Relaxed structures from a DFT study of these cases:
- an O vacancy with added 2 H near the interface of amorphous ZrO2 on amorphous Al2O3
- an O vacancy near the interface of amorphous ZrO2 on amorphous Al2O3

They can include metastable forms and reference structures, such as a clean host or a free molecule. Learned potentials proposed many of the starting structures, and made any amorphous part.

A periodic cell (Al52H2O157Zr40), relaxed in r2SCAN:
251
Lattice="11 0 0 0 11 0 0 0 23.5601" pbc="T T T"
O 0.714 4.479 0.134
Al 3.304 7.108 0.071
Zr 0.044 6.529 0.18
Zr 4.629 2.217 0.41
Zr 1.124 9.429 0.372
O 9.607 3.08 0.506
O 3.759 5.368 0.511
O 7.12 7.227 0.503
O 2.312 0.117 0.57
Zr 8.137 1.761 0.816
Zr 4.512 9.952 1.04
O 10.132 8.261 1.068
Zr 8.063 8.887 1.075
O 1.722 7.526 1.272
O 4.415 7.744 1.387
O 8.642 10.915 1.427
O 7.463 4.95 1.593
O 0.837 1.903 1.653
O 6.345 9.799 1.742
Zr 5.371 5.734 1.836
O 4.364 1.016 1.972
O 5.014 3.609 1.989
O 10.244 5.849 2.127
Zr 10.998 3.768 2.155
O 0.772 9.777 2.395
O 6.978 1.576 2.562
Zr 2.061 0.537 2.747
O 3.352 9.818 2.709
O 1.637 4.292 3.002
Zr 10.672 8.016 3.086
O 8.518 8.916 3.126
Zr 3.024 7.87 3.216
O 3.928 6.065 3.266
O 6.653 6.697 3.344
Zr 8.289 5.325 3.416
Zr 7.491 10.777 3.466
Zr 5.193 2.294 3.562
O 9.495 3.585 3.58
O 1.321 7.058 3.894
O 3.285 1.504 4.082
O 9.12 0.771 4.207
O 6.943 3.906 4.21
O 9.39 6.941 4.409
O 6.042 9.575 4.402
O 0.959 0.724 4.453
Zr 2.675 4.917 4.578
O 4.376 3.765 4.673
Zr 7.427 7.934 4.861
O 10.88 8.924 4.997
O 6.539 1.395 5.108
Zr 8.366 2.511 5.059
O 3.46 8.418 5.236
Zr 10.421 10.812 5.526
O 1.746 3.369 5.61
O 8.433 9.727 5.612
O 7.484 5.984 5.685
Zr 2.323 1.436 5.943
Zr 5.774 4.728 5.924
O 4.191 5.981 5.907
O 1.529 5.849 6.142
Zr 10.793 7.101 6.146
Zr 4.846 9.647 6.106
O 10.036 5.108 6.235
O 4.175 0.581 6.312
O 10.045 2.016 6.332
O 6.488 8.381 6.643
O 7.569 3.444 6.734
O 1.306 10.891 6.778
Zr 2.993 7.179 7.054
O 4.799 3.4 7.24
Zr 0.562 4.08 7.158
O 1.107 8.135 7.369
Zr 5.771 1.593 7.504
Zr 8.389 5.234 7.566
O 9.34 7.319 7.634
Zr 7.816 9.748 7.568
O 9.93 10.445 7.576
O 7.803 0.862 7.722
O 6.345 5.451 7.941
O 3.794 8.885 7.896
O 5.842 10.451 7.875
O 1.509 2.361 7.957
Zr 9.57 1.606 8.326
O 9.846 3.701 8.436
O 3.447 5.872 8.481
Zr 0.771 9.883 8.45
O 0.757 5.546 8.577
O 4.056 1.087 8.93
Zr 5.036 4.478 9.123
O 6.182 2.627 9.218
O 8.381 9.244 9.478
Zr 4.343 10.082 9.537
O 10.986 0.682 9.575
O 8.579 5.623 9.598
Zr 2.297 1.841 9.786
O 3.219 3.709 9.808
O 2.225 10.465 9.776
Zr 9.516 7.442 9.933
Zr 2.06 5.479 10.008
O 0.194 8.638 10.043
O 8.988 2.181 10.23
O 5.697 8.507 10.33
H 4.47 5.953 10.506
O 5.971 0.023 10.551
O 0.867 3.809 10.639
Zr 9.653 4.119 10.642
O 2.529 7.359 10.746
Zr 5.664 1.951 11.074
O 5.636 4.051 11.144
O 10.616 6.117 11.185
Zr 7.339 9.661 11.202
Zr 10.23 0.944 11.524
O 3.765 1.637 11.471
O 3.673 9.449 11.537
Zr 4.497 7.543 11.606
O 8.511 7.903 11.63
Zr 1.604 9.063 11.632
O 1.351 1.496 11.748
O 8.27 0.328 11.988
O 8.291 4.495 12.188
O 10.284 2.836 12.326
Al 6.567 4.854 12.326
O 6.238 6.586 12.344
O 10.968 10.141 12.32
Al 0.996 3.299 12.352
H 3.297 5.936 12.5
Al 2.78 1.263 12.916
O 6.504 2.094 12.939
Al 10.835 6.335 12.932
Al 7.642 7.384 13.157
O 1.171 7.533 13.156
O 6.941 9.113 13.172
O 0.816 4.878 13.275
O 2.123 10.487 13.44
Al 8.125 1.345 13.551
O 2.278 2.931 13.569
O 9.158 6.355 13.742
O 4.266 0.666 13.843
O 9.854 0.783 13.868
Al 2.682 6.606 13.891
O 3.731 8.156 13.927
O 6.651 4.614 14.088
Al 0.341 10.698 14.092
Al 8.441 4.567 14.161
Al 5.649 1.55 14.409
Al 3.634 10.043 14.407
O 8.663 2.833 14.484
O 7.043 0.469 14.749
O 4.398 5.855 14.699
Al 1.565 4.09 14.878
O 6.819 7.334 14.935
Al 6.87 9.698 14.854
O 0.881 1.212 15.101
Al 10.25 2.144 15.102
Al 4.976 7.51 15.179
Al 5.424 4.608 15.333
O 1.972 5.842 15.344
O 5.184 9.48 15.422
O 10.831 9.651 15.417
O 10.857 3.849 15.498
O 5.232 2.819 15.577
O 8.252 9.182 15.83
O 8.451 5.215 15.987
O 3.064 10.75 15.951
Al 8.235 7.306 16.107
Al 2.217 1.315 16.238
O 2.415 3.183 16.199
O 10.007 7.081 16.412
O 9.652 1.223 16.506
Al 10.257 5.185 16.633
Al 9.341 10.422 16.553
Al 0.075 8.459 16.703
O 4.339 7.387 16.837
O 5.866 4.891 17.081
Al 2.257 6.237 17.068
Al 4.353 10.276 17.177
Al 5.506 2.393 17.34
O 5.278 0.725 17.418
O 1.639 7.914 17.362
O 7.248 2.835 17.543
Al 7.656 4.642 17.513
O 0.714 5.491 17.585
O 7.376 7.157 17.686
Al 8.52 1.65 17.755
O 10.358 9.69 17.83
O 8.033 10.969 17.812
O 2.488 1.52 17.947
Al 2.538 3.363 17.991
Al 5.63 7.615 18.001
O 9.573 4.343 18.112
O 3.201 5.167 18.125
O 5.569 9.341 18.196
O 2.99 10.051 18.398
O 4.411 3.145 18.6
Al 4.921 4.965 18.658
Al 2.14 8.649 18.898
Al 6.925 10.206 18.909
O 1.152 3.518 19.149
Al 0.137 5.027 19.25
O 9.13 2.039 19.332
O 7.608 5.097 19.255
O 5.325 6.579 19.366
Al 10.692 10.357 19.437
Al 2.688 0.482 19.454
Al 8.017 6.933 19.463
O 0.86 0.605 19.749
O 9.749 6.817 19.669
O 7.689 8.818 19.713
Al 8.802 3.816 19.781
O 0.682 8.964 19.857
O 1.13 6.215 20.184
O 3.057 7.893 20.166
O 6.696 0.404 20.267
Al 0.988 2.276 20.396
O 2.743 1.976 20.478
O 5.341 4.42 20.464
Al 3.971 3.191 20.584
Al 0.014 7.526 20.618
O 9.444 10.769 20.579
Al 8.254 1.258 20.721
O 10.239 4.225 20.745
O 3.748 10.608 20.757
Al 2.7 6.283 21.008
O 7.823 3.021 21.059
Al 5.721 6.064 21.189
O 7.277 6.926 21.184
O 2.973 4.498 21.341
Al 5.274 0.26 21.438
Al 7.256 8.662 21.421
Al 3.967 8.853 21.385
O 5.061 2.2 21.592
O 5.668 9.336 21.691
Al 6.37 3.443 21.857
O 4.325 6.93 21.937
O 0.422 2.382 22.093
O 0.072 8.045 22.319
Al 9.516 10.605 22.331
O 8.44 0.98 22.491
Al 10.333 3.833 22.55
O 6.374 5.052 22.614
O 8.409 9.262 22.606
O 1.951 6.323 22.661
O 9.418 5.489 22.946
O 3.11 8.902 23.031
Al 2.478 4.513 23.111
O 0.057 10.93 23.068
O 5.1 0.321 23.212
O 2.742 2.739 23.429
Al 1.251 1.498 23.484
O 6.576 2.675 23.503
Al 7.755 5.682 23.525

A periodic cell (Al52H2O157Zr40), relaxed in r2SCAN:
251
Lattice="11 0 0 0 11 0 0 0 23.5601" pbc="T T T"
O 0.703 4.508 0.13
Al 3.281 7.137 0.092
Zr 0.021 6.559 0.161
Zr 4.628 2.238 0.404
Zr 1.111 9.464 0.373
O 9.608 3.095 0.511
O 7.063 7.243 0.521
O 2.315 0.141 0.582
O 3.729 5.412 0.554
Zr 8.13 1.776 0.806
O 10.082 8.285 1.047
Zr 8.023 8.917 1.066
Zr 4.474 9.978 1.063
O 1.654 7.559 1.286
O 4.371 7.776 1.429
O 8.607 10.922 1.4
O 7.448 4.978 1.583
O 0.848 1.931 1.666
O 6.304 9.819 1.783
Zr 5.371 5.782 1.857
O 4.331 1.056 1.985
O 5.013 3.649 1.972
Zr 0.006 3.797 2.138
O 10.216 5.855 2.109
O 0.751 9.828 2.385
O 6.96 1.587 2.554
Zr 2.089 0.593 2.774
O 3.336 9.855 2.765
O 1.636 4.325 3.027
Zr 10.66 8.077 3.043
O 8.498 8.945 3.12
Zr 2.998 7.913 3.296
Zr 8.317 5.349 3.382
O 3.955 6.132 3.369
O 6.658 6.697 3.36
Zr 7.425 10.781 3.48
Zr 5.196 2.354 3.554
O 9.517 3.599 3.568
O 1.262 7.08 3.908
O 3.306 1.593 4.117
O 9.111 0.733 4.187
O 6.968 3.895 4.173
O 9.415 6.975 4.377
O 1.013 0.725 4.498
O 6.042 9.531 4.471
O 4.426 3.893 4.638
Zr 2.677 4.954 4.575
Zr 7.474 7.944 4.867
Zr 8.389 2.498 5.006
O 10.918 8.977 4.969
O 6.537 1.395 5.082
O 3.434 8.272 5.284
Zr 10.427 10.839 5.536
O 1.805 3.368 5.609
O 7.559 5.965 5.639
O 8.468 9.691 5.638
Zr 5.879 4.718 5.897
Zr 2.382 1.396 6.002
Zr 10.896 7.151 6.047
O 1.585 5.893 6.116
O 4.202 0.383 6.224
O 10.174 5.175 6.246
Zr 4.804 9.427 6.186
O 10.073 1.994 6.289
O 4.173 5.844 6.394
O 7.712 3.463 6.679
O 6.537 8.296 6.678
O 1.333 10.867 6.819
O 4.898 3.244 7.095
Zr 0.699 4.103 7.146
Zr 5.763 1.404 7.401
O 1.121 8.076 7.437
Zr 8.503 5.267 7.524
Zr 2.94 6.935 7.517
O 7.808 0.819 7.619
O 9.389 7.338 7.624
Zr 7.839 9.701 7.589
O 9.945 10.458 7.59
O 1.583 2.381 7.914
O 6.444 5.349 7.871
O 5.839 10.356 7.943
O 3.766 8.741 8.026
Zr 9.557 1.645 8.267
O 9.981 3.764 8.417
O 1.567 5.456 8.493
Zr 0.754 9.841 8.467
O 3.864 0.976 8.748
Zr 5.129 4.267 8.92
O 6.048 2.342 9.173
O 4.062 6.09 9.394
O 0.031 0.769 9.519
O 8.407 9.316 9.517
O 8.576 5.63 9.551
Zr 4.327 10.154 9.599
Zr 2.203 1.74 9.775
O 3.335 3.602 9.905
O 2.168 10.407 9.864
Zr 9.447 7.458 9.951
O 8.923 2.177 10.14
O 0.123 8.649 10.066
O 5.779 8.537 10.158
Zr 2.125 5.27 10.351
O 0.83 3.709 10.617
O 5.858 0.087 10.713
Zr 9.474 4.092 10.687
O 6.039 4.2 10.696
O 2.329 7.272 10.657
Zr 5.504 2.115 11.143
O 10.577 6.061 11.143
Zr 4.525 7.332 11.056
Zr 7.279 9.704 11.216
O 3.647 1.417 11.37
Zr 10.212 0.878 11.476
O 3.708 9.171 11.462
O 8.373 7.841 11.592
Zr 1.591 8.979 11.636
O 1.266 1.455 11.786
O 8.308 0.29 11.983
O 8.166 4.482 12.213
O 10.169 2.785 12.277
O 6.046 6.513 12.258
O 10.967 10.111 12.316
Al 0.887 3.207 12.363
Al 6.317 4.704 12.368
H 3.267 5.925 12.393
H 4.847 3.679 12.583
Al 2.745 1.226 12.907
O 6.589 2.073 12.876
Al 10.783 6.298 12.906
Al 7.487 7.312 13.104
O 1.143 7.473 13.121
O 0.755 4.823 13.209
O 6.903 9.094 13.152
O 2.134 10.482 13.421
Al 8.162 1.349 13.533
O 2.223 2.899 13.542
O 9.11 6.34 13.706
O 4.278 0.677 13.796
O 9.871 0.785 13.863
Al 2.704 6.648 13.895
Al 8.395 4.573 14.143
O 6.634 4.66 14.143
O 3.573 8.215 14.137
Al 0.343 10.696 14.083
Al 5.663 1.578 14.345
Al 3.627 10.051 14.434
O 8.667 2.841 14.485
O 7.045 0.478 14.714
O 4.35 5.874 14.662
Al 6.862 9.704 14.827
Al 1.554 4.087 14.85
O 6.77 7.326 14.903
O 0.879 1.208 15.111
Al 10.246 2.143 15.116
Al 4.923 7.539 15.183
Al 5.356 4.603 15.318
O 1.936 5.836 15.304
O 5.197 9.509 15.447
O 10.829 9.651 15.406
O 10.861 3.846 15.497
O 5.226 2.793 15.572
O 8.237 9.178 15.807
O 8.449 5.227 15.983
O 3.105 10.827 15.954
Al 8.217 7.297 16.063
Al 2.215 1.351 16.236
O 2.424 3.207 16.181
O 9.995 7.087 16.389
O 9.642 1.218 16.505
Al 9.321 10.416 16.544
Al 10.25 5.195 16.623
Al 0.063 8.46 16.691
O 4.317 7.355 16.846
Al 2.259 6.252 17.035
O 5.83 4.885 17.066
Al 4.357 10.31 17.19
Al 5.503 2.399 17.344
O 1.631 7.925 17.35
O 5.308 0.727 17.54
O 7.245 2.851 17.537
Al 7.628 4.664 17.493
O 0.713 5.507 17.572
Al 8.506 1.654 17.747
O 7.357 7.153 17.657
O 10.342 9.691 17.82
O 8.017 10.973 17.802
O 2.474 1.55 17.947
Al 2.526 3.39 17.983
Al 5.615 7.613 17.991
O 9.579 4.362 18.115
O 3.185 5.18 18.114
O 5.532 9.331 18.197
O 2.971 10.075 18.39
O 4.397 3.16 18.601
Al 4.902 4.974 18.651
Al 2.133 8.662 18.885
Al 6.872 10.241 18.884
O 1.148 3.539 19.151
Al 0.126 5.041 19.235
O 7.594 5.112 19.239
O 9.12 2.045 19.324
O 5.313 6.585 19.364
Al 7.996 6.953 19.444
Al 10.679 10.371 19.423
Al 2.671 0.502 19.451
O 0.842 0.625 19.743
O 9.726 6.846 19.66
O 7.647 8.838 19.686
Al 8.789 3.828 19.763
O 0.676 8.982 19.845
O 1.107 6.227 20.191
O 3.041 7.91 20.166
O 6.682 0.412 20.279
Al 0.972 2.296 20.395
O 2.726 1.99 20.486
O 5.325 4.432 20.463
Al 3.953 3.207 20.585
Al 10.996 7.548 20.602
O 9.433 10.771 20.575
Al 8.243 1.268 20.711
O 10.223 4.232 20.741
O 3.728 10.623 20.764
O 7.804 3.033 21.04
Al 2.681 6.304 21.012
Al 5.703 6.084 21.183
O 7.261 6.947 21.181
Al 5.258 0.269 21.445
O 2.964 4.522 21.354
Al 7.235 8.689 21.394
Al 3.95 8.867 21.389
O 5.04 2.216 21.604
O 5.648 9.353 21.696
Al 6.356 3.461 21.843
O 4.309 6.951 21.945
O 0.42 2.404 22.1
O 0.05 8.072 22.306
Al 9.505 10.615 22.326
O 8.445 1.004 22.482
Al 10.319 3.85 22.544
O 6.352 5.068 22.606
O 8.378 9.281 22.598
O 1.938 6.356 22.67
O 9.394 5.508 22.94
O 3.096 8.923 23.049
Al 2.472 4.545 23.121
O 0.046 10.957 23.071
O 5.094 0.332 23.229
O 2.74 2.771 23.442
Al 1.251 1.524 23.49
O 6.574 2.694 23.494
Al 7.727 5.713 23.509

A periodic cell (Al52H2O157Zr40, charge +4), relaxed in r2SCAN:
251
Lattice="11 0 0 0 11 0 0 0 23.5601" pbc="T T T"
O 0.701 4.514 0.111
Zr 0.009 6.541 0.177
Zr 1.109 9.467 0.285
Zr 4.596 2.239 0.414
O 2.313 0.132 0.532
O 9.595 3.09 0.515
O 3.833 5.367 0.5
O 6.938 7.177 0.553
Zr 8.093 1.796 0.789
O 9.866 8.173 0.99
Zr 7.908 8.871 0.995
Zr 4.398 10 1.053
O 8.499 10.914 1.408
O 1.365 7.645 1.454
O 4.281 7.742 1.456
O 0.832 1.906 1.633
O 7.437 4.928 1.553
O 6.214 9.78 1.778
Zr 5.389 5.737 1.888
O 4.291 1.025 1.993
O 4.986 3.626 2.042
Zr 10.987 3.759 2.122
O 10.174 5.745 2.079
O 0.581 9.957 2.262
O 6.948 1.607 2.598
Zr 2.014 0.574 2.745
O 3.207 9.801 2.755
Zr 10.617 8.199 2.901
O 1.669 4.282 2.958
O 8.45 8.946 3.087
Zr 8.362 5.331 3.299
Zr 2.944 7.85 3.257
O 3.935 6.089 3.387
O 6.675 6.643 3.385
Zr 7.416 10.753 3.367
Zr 5.175 2.298 3.572
O 9.536 3.573 3.607
O 1.156 7.087 3.927
O 3.279 1.55 4.119
O 7.011 3.938 4.218
O 9.01 0.7 4.289
O 9.397 6.97 4.324
O 0.975 0.711 4.506
Zr 2.72 4.803 4.51
O 6.047 9.579 4.466
O 4.459 3.809 4.726
O 10.93 9.049 4.833
Zr 7.457 7.92 4.859
Zr 8.36 2.522 5.044
O 6.461 1.508 5.225
O 3.406 8.202 5.302
Zr 10.394 10.818 5.519
O 1.718 3.305 5.577
Zr 0.05 7.125 5.726
O 8.521 9.537 5.737
O 7.497 6.028 5.806
Zr 2.375 1.385 5.968
Zr 5.91 4.668 5.958
O 1.634 5.796 6.003
Zr 4.798 9.43 6.123
O 4.213 0.398 6.311
O 10.091 2.063 6.317
O 10.149 5.375 6.414
O 4.214 5.785 6.434
O 7.689 3.516 6.742
O 6.443 8.298 6.654
O 1.429 10.812 6.833
Zr 0.621 4.071 7.089
O 4.875 3.184 7.195
Zr 2.914 6.916 7.346
O 0.999 8.038 7.311
Zr 5.835 1.365 7.374
O 7.847 0.75 7.63
Zr 8.426 5.345 7.608
Zr 7.888 9.509 7.646
O 10.012 10.435 7.58
O 1.573 2.359 7.926
O 8.959 7.547 7.918
O 3.671 8.734 7.972
O 5.85 10.315 7.994
O 6.36 5.31 8.079
Zr 9.581 1.576 8.254
O 9.967 3.748 8.436
O 1.424 5.544 8.425
Zr 0.797 9.804 8.389
O 3.991 0.958 8.957
Zr 5.035 4.156 8.971
O 6.165 2.412 9.265
O 3.826 6.16 9.376
O 0.073 0.715 9.55
Zr 4.334 9.995 9.482
O 8.599 5.627 9.646
O 3.131 3.678 9.724
O 8.617 9.522 9.671
Zr 2.191 1.703 9.772
Zr 9.486 7.491 9.93
O 2.216 10.408 9.925
O 8.973 2.139 10.133
O 5.967 8.447 10.091
O 0.373 8.468 10.069
Zr 1.976 5.233 10.238
O 0.825 3.624 10.6
Zr 9.597 4.055 10.585
Zr 4.845 7.093 10.883
O 5.668 10.826 10.921
O 10.748 5.998 11.022
Zr 5.572 1.824 11.089
O 5.462 4.167 11.076
O 3.506 8.534 11.132
Zr 7.373 9.7 11.248
O 3.647 1.725 11.448
Zr 10.16 0.928 11.472
O 8.448 7.838 11.602
Zr 1.51 9.176 11.618
O 1.257 1.437 11.838
O 8.16 0.46 11.97
O 8.288 4.428 12.138
O 3.191 5.915 12.183
O 10.191 2.798 12.283
Al 6.588 4.632 12.306
O 6.208 6.44 12.326
O 10.886 10.127 12.316
Al 0.901 3.213 12.382
H 3.559 5.046 12.422
Al 10.765 6.27 12.795
Al 2.738 1.304 12.937
O 6.43 2.263 12.91
O 1.097 7.514 12.916
O 0.747 4.853 13.2
Al 7.608 7.339 13.151
O 7.044 9.099 13.181
O 2.147 10.472 13.369
Al 8.117 1.433 13.538
O 2.299 3.013 13.513
H 5.152 5.946 13.72
O 9.147 6.309 13.654
O 4.249 0.698 13.79
O 9.823 0.801 13.85
Al 2.533 6.794 13.752
O 6.672 4.592 14.091
O 3.548 8.21 14.115
Al 0.305 10.735 14.082
Al 8.47 4.596 14.2
Al 5.614 1.601 14.379
Al 3.623 10.07 14.444
O 8.664 2.865 14.492
O 4.576 5.856 14.512
O 7.01 0.537 14.676
Al 1.566 4.143 14.849
Al 6.898 9.769 14.817
O 6.8 7.313 14.902
O 0.913 1.254 15.009
Al 10.25 2.173 15.097
O 2.098 5.88 15.22
Al 4.953 7.659 15.175
O 5.215 9.511 15.33
Al 5.531 4.557 15.411
O 10.853 9.676 15.399
O 10.852 3.899 15.453
O 5.235 2.793 15.633
O 8.235 9.225 15.823
O 8.446 5.246 15.972
O 3.116 10.857 15.959
Al 8.214 7.36 16.103
Al 2.191 1.382 16.23
O 2.399 3.225 16.162
O 9.993 7.125 16.358
O 9.701 1.258 16.508
Al 10.258 5.242 16.614
Al 9.322 10.459 16.573
Al 0.069 8.492 16.701
O 4.32 7.28 16.766
Al 2.32 6.304 17.007
O 5.876 4.927 17.098
O 1.652 7.964 17.339
Al 4.264 10.383 17.292
Al 5.541 2.381 17.421
O 7.271 2.889 17.546
Al 7.678 4.715 17.546
O 0.745 5.559 17.511
O 5.369 0.696 17.631
O 7.351 7.149 17.654
O 8.018 0.043 17.773
Al 8.559 1.712 17.752
O 10.343 9.714 17.822
O 2.488 1.563 17.931
Al 2.534 3.409 17.97
Al 5.596 7.596 17.965
O 9.578 4.428 18.105
O 3.198 5.188 18.077
O 5.467 9.315 18.114
O 2.9 10.116 18.428
O 4.396 3.162 18.581
Al 4.893 4.968 18.664
Al 6.775 10.338 18.79
Al 2.088 8.683 18.911
O 1.135 3.579 19.096
Al 0.143 5.088 19.206
O 9.146 2.085 19.337
O 7.608 5.149 19.288
O 5.292 6.591 19.339
Al 7.999 7.017 19.441
Al 10.648 10.403 19.433
Al 2.602 0.553 19.486
O 9.727 6.904 19.64
O 7.578 8.91 19.592
O 0.785 0.686 19.722
Al 8.797 3.86 19.801
O 0.649 9.022 19.873
O 1.094 6.263 20.208
O 3.024 7.936 20.173
O 6.647 0.456 20.253
Al 0.896 2.367 20.373
O 5.291 4.437 20.443
O 2.663 2.051 20.481
Al 3.909 3.236 20.617
Al 10.976 7.582 20.624
O 9.391 10.783 20.574
Al 8.224 1.281 20.699
O 10.262 4.241 20.728
O 3.681 10.679 20.773
O 7.801 3.04 21.047
Al 2.665 6.333 21.028
Al 5.747 6.093 21.127
O 7.255 7.034 21.146
Al 7.198 8.78 21.303
Al 5.233 0.312 21.442
O 2.928 4.559 21.364
Al 3.93 8.93 21.357
O 5.004 2.237 21.616
O 5.615 9.409 21.66
Al 6.34 3.462 21.831
O 4.355 6.96 21.897
O 0.384 2.407 22.095
O 0.08 8.091 22.333
Al 9.462 10.627 22.325
O 8.404 1.015 22.486
Al 10.31 3.856 22.541
O 6.397 5.08 22.526
O 8.313 9.301 22.571
O 1.996 6.409 22.753
O 9.382 5.509 22.922
O 3.121 8.899 23.048
O 0.017 10.954 23.047
Al 2.474 4.553 23.134
O 5.074 0.347 23.236
O 2.722 2.775 23.437
Al 1.238 1.523 23.452
O 6.533 2.724 23.509
Al 7.715 5.703 23.491
Al 3.502 7.093 23.519
